{"formula": "Cd2ZnO3", "sg": "C2/m", "xc": "rev-vdW-DF2", "D(E) averaged from about 0.4 eV below to about 0.4 eV above EF [states/eV per atom]": 0.176}
{"formula": "Co4B3", "sg": "C2/c", "case": "biaxial ε∥ = +3%, (100) plane", "xc": "PW91", "D(E) averaged from about 0.4 eV below to about 0.4 eV above EF [states/eV per atom]": 0.962, "degree of spin polarisation around EF [%]": -18.97, "maximum local spin moment [μ_B]": 0.287}
{"formula": "CuNi2O3", "sg": "Cmmm", "xc": "GGA-PBE", "D(E) averaged from about 0.4 eV below to about 0.4 eV above EF [states/eV per atom]": 0.667, "degree of spin polarisation around EF [%]": -10.00, "maximum local spin moment [μ_B]": 1.494}
{"formula": "TaMo3S5Se3", "sg": "Pm", "xc": "optB88-vdW", "D(E) averaged from about 0.4 eV below to about 0.4 eV above EF [states/eV per atom]": 0.227}